DFT results

* Co65Mo35 in amorphous form, MQ structure, ferromagnetic initial magnetization: DFT-PBEsol (remark: a learned potential made the glass) rough share of the projected density of states at the Fermi level (on Co) 76 %, rough share of the projected density of states at the Fermi level (on Mo) 24 %
* cubic titanium nitride in Fm-3m, No. 225, randomly distributed Ta_Ti substitutional defects, 12.0 defects per 100 lattice sites, i.e. 24% of the Ti sublattice: r2SCAN on PBEsol geometries rough share of the projected density of states at the Fermi level (on Ti) 72 %, rough share of the projected density of states at the Fermi level (on N) 12 %, rough share of the projected density of states at the Fermi level (on Ta) 17 %
* NiSi in Pnma, randomly placed Mo atoms on Ni sites, 12.0 per 100 lattice sites, or 24% of the Ni sites: r2SCAN on PBEsol geometries (remark: a cell changed shape, which a film might not allow) rough share of the projected density of states at the Fermi level (on Ni) 53 %, rough share of the projected density of states at the Fermi level (on Si) 13 %, rough share of the projected density of states at the Fermi level (on Mo) 35 %
* hexagonal ruthenium in P63/mmc, No. 194, randomly distributed As_Ru substitutional defects, 3.1 defects per 100 lattice sites: r2SCAN on PBEsol geometries rough share of the projected density of states at the Fermi level (on Ru) 99 %, rough share of the projected density of states at the Fermi level (on As) 1 %
* tetragonal copper dialuminide in I4/mcm, No. 140, randomly distributed Ar_Al substitutional defects, 2.9 defects per 100 lattice sites, i.e. 4% of the Al sublattice: r2SCAN on PBEsol geometries (remark: many defects may have changed form on relaxing) rough share of the projected density of states at the Fermi level (on Cu) 54 %, rough share of the projected density of states at the Fermi level (on Al) 44 %, rough share of the projected density of states at the Fermi level (on Ar) 2 %
* cubic rhodium in Fm-3m, No. 225, randomly distributed Cu_Rh substitutional defects, 5.8 defects per 100 lattice sites: r2SCAN on PBEsol geometries rough share of the projected density of states at the Fermi level (on Rh) 97 %, rough share of the projected density of states at the Fermi level (on Cu) 3 %